According to r²SCAN, Ba₃WN₄ (#61) has a mass density of 6.24 g/cc, an energy relative to the most stable decomposition products of -193 meV atom⁻¹ and an atomization energy per atom of 5.29 eV per atom.

At the the study of adsorption in the RPA (on RPBE's orbitals and structures) level, a (111) slab of Zr₂AlSi (#38) (sites: 2) shows a RPA energy of atop CO relative to its most stable non-atop site of 0.51 eV.

At the r2SCAN+rVV10 level, Ti₄Cd₂N (#227) shows a V/N of 15.4 Å3/atom.

At the HSE06+D3 level, Cs2Ag2ZrTe4 (C222) (element: H) shows an avg. E_bind per interstitial H atom of -0.13 eV, a volume increase of the H-filled structure relative to the unfilled host of 12.4 % and a calculated energy gap E_g of the hydrogen-filled host of 2.51 eV.